Calculated properties

an O vacancy in a stack of amorphous HfO2 between Ti3AlC(001) electrodes, 5.3 Å from the electrode's outer plane at interface 2, in the amorphous HfO2, at a site bonded to 4 Hf, 7.2×10¹³ per cm² | LAK (remark: one site in one model; not checked against measurements) | defect formation energy for electrons exchanged with the electrode Fermi level, with respect to O2 molecules: 6.85 eV | gettering energy of this site's O into interior interstitial sites of the electrode (negative = favorable): 2.79 eV | scavenging energy for moving this site's O into an existing C vacancy in the electrode (negative = favourable): 1.39 eV | E(O moved to nearer interface) − E(O at this site): 1.40 eV
an O vacancy in a stack of amorphous SiO2 between TiN(001) electrodes with 1.7 more O per nm², 3.9 Å from the electrode's outer plane at interface 1, in the amorphous SiO2, at a site bonded to 2 Si, 8.6×10¹³ per cm² | hybrid DFT (HSE06) (remark: one site in one model; not checked against measurements) | defect formation energy for electrons exchanged with the electrode Fermi level, with respect to O2 molecules: 5.45 eV | ΔE_scav for this O taking an inner N site of the electrode, with the N displaced towards or into the interface, negative if favorable: 3.88 eV | scavenging energy for moving this site's O into an existing N vacancy in the electrode (negative = favourable): 1.30 eV | E(O moved to nearer interface) − E(O at this site): 1.56 eV
H_i in a supercell of amorphous HfO2 between TaN(001) electrode slabs, in the electrode, 3.2 Å from interface 1, 8.0×10¹³ cm⁻² | LAK (remark: one site in one model; includes a wider rearrangement of the stack; not checked against measurements) | defect formation energy for electrons exchanged with the electrode Fermi level, with respect to H2 molecules: 1.57 eV
Mg on Al's site in a stack of amorphous Al2O3 between Mo(110) electrodes with 6.2 more O per nm², 2.5 Å from the electrode's outer plane at interface 1, at a site bonded to 5 O, 8.9×10¹³ per cm² | DFT (PBEsol) (remark: one site in one model; not checked against measurements) | formation energy at the electrode's Fermi level (against hcp Mg and fcc Al): 0.39 eV
Al on W's site in a stack of orthorhombic Hf0.5Zr0.5O2 between W(001) electrodes with 6.0 more O per nm², topmost electrode plane facing the oxide at interface 1, 2 O + 6 W ligands, Ns = 7.5×10¹³ cm⁻² | DFT (PBEsol) (remark: one site in one model; not checked against measurements) | formation energy at the electrode's Fermi level (against fcc Al and bcc W): -1.09 eV
V_O in a monoclinic-HfO2(010) stack between TiN(001) electrodes, in the m-HfO2 dielectric, 9.5 Å from the terminating plane of the electrode at interface 1, first shell of 4 Hf, density per area 9.4×10¹³ cm⁻² | hybrid DFT (HSE06) (remark: one site in one model; not checked against measurements) | defect formation energy for electrons exchanged with the electrode Fermi level, with respect to O2 molecules: 6.47 eV | ΔE_scav for this O taking an inner N site of the electrode, with the N displaced towards or into the interface, negative if favorable: 6.84 eV | scavenging energy for moving this site's O into an existing N vacancy in the electrode (negative = favourable): 2.46 eV | E(O moved to nearer interface) − E(O at this site): 0.61 eV
Al on Hf's site in a stack of amorphous HfO2 between Ru(0001) electrodes, 8.5 Å from the electrode's outer plane at interface 1, in the amorphous HfO2, at a site bonded to 7 O, 10.5×10¹³ per cm² | hybrid DFT (HSE06) (remark: one site in one model; the defect moves or rebonds away from this site; includes a wider rearrangement of the stack; run without spin; a hybrid's energy for a metal is a doubtful reference; not checked against measurements) | formation enthalpy at the electrode's Fermi energy, relative to fcc Al and hcp Hf metals: 1.44 eV
interstitial H in a stack of amorphous HfO2 and amorphous SiO2 between TiN(001) electrodes with 1.7 more O per nm², 1.0 Å from the electrode's outer plane at interface 1 (with the amorphous HfO2), 8.6×10¹³ per cm² | hybrid DFT (HSE06) (remark: one site in one model; not checked against measurements) | defect formation energy for electrons exchanged with the electrode Fermi level, with respect to H2 molecules: 0.32 eV
H_O in the Mo(110)/m-HfO2(010)/Mo(110) stack, distance to the outermost electrode plane 1.8 Å, interface 1, neighbours: 2 Hf, 2 Mo, sheet density 9.4×10¹³ cm⁻² | DFT (PBEsol) (remark: one site in one model; the defect moves or rebonds away from this site; not checked against measurements) | defect formation energy, EF set by the metal electrode, μ from the total energies of the H2 and O2 molecules: 3.76 eV
F interstitial in a TaC(001)/monoclinic HfO2(001)/TaC(001) stack, interface 1, 2.3 Å from the electrode's surface plane, 7.5×10¹³ /cm² | DFT (PBEsol) (remark: one site in one model; not checked against measurements) | defect formation energy for electrons exchanged with the electrode Fermi level, with respect to F2 molecules: -4.18 eV
N_O substitutional defect in an Pt(111)/amorphous HfO2/Pt(111) metal-insulator-metal stack, distance to the outermost electrode plane 0.9 Å, interface 1, neighbours: 2 Hf, 1 Pt, sheet density 9.9×10¹³ cm⁻² | hybrid DFT (HSE06) (remark: one site in one model; the defect moves or rebonds away from this site; includes a wider rearrangement of the stack; its own relaxation would lower it; run without spin; not checked against measurements) | defect formation energy, EF set by the metal electrode, μ from the total energies of the N2 and O2 molecules: 3.10 eV
oxygen vacancy in TiN(001)/a-ZrO2/TiN(001) stack with oxygen content raised by 5.2 atoms per nm², N = 8.6×10¹³ cm⁻², a-ZrO2 site coordinated to 4 Zr, 5.9 Å from the electrode's outermost plane at interface 2 | hybrid DFT (HSE06) (remark: one site in one model; includes a wider rearrangement of the stack; a lone defect's would differ; not checked against measurements) | defect formation energy for electrons exchanged with the electrode Fermi level, with respect to O2 molecules: 3.23 eV | ΔE_scav for this O taking an inner N site of the electrode, with the N displaced towards or into the interface, negative if favorable: 3.06 eV | scavenging energy for moving this site's O into an existing N vacancy in the electrode (negative = favourable): -1.11 eV | E(O moved to nearer interface) − E(O at this site): 2.00 eV
Al-for-Si substitution in the TaN(001)/a-SiO2/TaN(001) stack (excess O: 4.0 nm⁻²), N = 8.0×10¹³ cm⁻², a-SiO2 site coordinated to 4 O, 9.5 Å from the electrode's outermost plane at interface 1 | LAK (remark: one site in one model; includes another atom's leaving its site; includes a wider rearrangement of the stack; a lone defect's would differ; not checked against measurements) | formation energy at the electrode's Fermi level (against fcc Al and Si): -0.46 eV
V_O in an amorphous-Al2O3 stack between TaN(001) electrodes, N = 8.0×10¹³ cm⁻², a-Al2O3 site coordinated to 3 Al, 7.1 Å from the electrode's outermost plane at interface 1 | hybrid DFT (HSE06) (remark: one site in one model; not checked against measurements) | defect formation energy for electrons exchanged with the electrode Fermi level, with respect to O2 molecules: 6.43 eV | E(O moved to nearer interface) − E(O at this site): 1.39 eV
C_O in the W(110)/m-HfO2(010)/W(110) stack, distance to the outermost electrode plane 1.4 Å, interface 1, neighbours: 1 Hf, 2 W, sheet density 9.4×10¹³ cm⁻² | DFT (r2SCAN) (remark: one site in one model; the defect moves or rebonds away from this site; includes a wider rearrangement of the stack; not checked against measurements) | formation energy at the electrode Fermi level, referenced to graphite and molecular O2: 3.51 eV
O vacancy in amorphous Al2O3 stack with Pt(111) electrodes, distance to the outermost electrode plane 2.3 Å, interface 1, neighbours: 2 Al, 1 Pt, sheet density 9.9×10¹³ cm⁻² | DFT (r2SCAN) (remark: one site in one model; only metastable here; not checked against measurements) | defect formation energy for electrons exchanged with the electrode Fermi level, with respect to O2 molecules: 3.67 eV | gettering energy of this site's O into interior interstitial sites of the electrode (negative = favorable): 4.55 eV | E(O moved to nearer interface) − E(O at this site): 2.68 eV
O_i defect in a TiN(001)/a-Ta2O5/TiN(001) capacitor stack with an added O areal density of 5.2 nm⁻², interface 1, 1.8 Å from the electrode's surface plane, 8.6×10¹³ /cm² | LAK (remark: one site in one model; includes a wider rearrangement of the stack; not checked against measurements) | defect formation energy for electrons exchanged with the electrode Fermi level, with respect to O2 molecules: -1.58 eV
interstitial H in a stack of orthorhombic Hf0.5Zr0.5O2 between TiN(111) electrodes with 5.6 more O per nm², 2.6 Å inside the electrode from interface 1, 6.3×10¹³ per cm² | DFT (PBEsol) (remark: one site in one model; not checked against measurements) | defect formation energy for electrons exchanged with the electrode Fermi level, with respect to H2 molecules: 1.92 eV
F on O's site in a stack of amorphous Al2O3 between W(110) electrodes with 6.2 more O per nm², distance to the outermost electrode plane 1.8 Å, interface 1, neighbours: 1 Al, 3 W, sheet density 8.8×10¹³ cm⁻² | DFT (PBEsol) (remark: one site in one model; the defect moves or rebonds away from this site; not checked against measurements) | defect formation energy, EF set by the metal electrode, μ from the total energies of the F2 and O2 molecules: 0.52 eV
O vacancy in amorphous Al2O3 stack with Ru(0001) electrodes, N = 10.5×10¹³ cm⁻², a-Al2O3 site coordinated to 3 Al, 7.5 Å from the electrode's outermost plane at interface 2 | LAK (remark: one site in one model; includes a wider rearrangement of the stack; far spins add noise; not checked against measurements) | defect formation energy for electrons exchanged with the electrode Fermi level, with respect to O2 molecules: 4.67 eV | gettering energy of this site's O into interior interstitial sites of the electrode (negative = favorable): 5.69 eV | E(O moved to nearer interface) − E(O at this site): 1.54 eV
V_O in an W(110)/a-SiO2/W(110) stack with 1.8 extra O atoms per nm², N = 8.8×10¹³ cm⁻², a-SiO2 site coordinated to 2 Si, 3.8 Å from the electrode's outermost plane at interface 2 | LAK (remark: one site in one model; includes a wider rearrangement of the stack; not checked against measurements) | defect formation energy for electrons exchanged with the electrode Fermi level, with respect to O2 molecules: 5.54 eV | gettering energy of this site's O into interior interstitial sites of the electrode (negative = favorable): 6.24 eV | E(O moved to nearer interface) − E(O at this site): 1.48 eV
interstitial F in a stack of amorphous SiO2 between Mo(110) electrodes with 1.8 more O per nm², 2.8 Å inside the electrode from interface 1, 8.9×10¹³ per cm² | LAK (remark: one site in one model; includes a wider rearrangement of the stack; not checked against measurements) | defect formation energy for electrons exchanged with the electrode Fermi level, with respect to F2 molecules: 0.60 eV
O vacancy in amorphous ZrO2 stack with Pt(111) electrodes, N = 9.9×10¹³ cm⁻², a-ZrO2 site coordinated to 3 Zr, 3.9 Å from the electrode's outermost plane at interface 1 | hybrid DFT (HSE06) (remark: one site in one model; includes another atom's leaving its site; includes a wider rearrangement of the stack; run without spin; not checked against measurements) | defect formation energy for electrons exchanged with the electrode Fermi level, with respect to O2 molecules: 1.68 eV | gettering energy of this site's O into interior interstitial sites of the electrode (negative = favorable): 2.57 eV | E(O moved to nearer interface) − E(O at this site): 0.29 eV
interstitial H in a stack of amorphous SiO2 between Pt(111) electrodes, 1.7 Å from the electrode's outer plane at interface 1, 9.9×10¹³ per cm² | DFT (r2SCAN) (remark: one site in one model; not checked against measurements) | defect formation energy for electrons exchanged with the electrode Fermi level, with respect to H2 molecules: -0.59 eV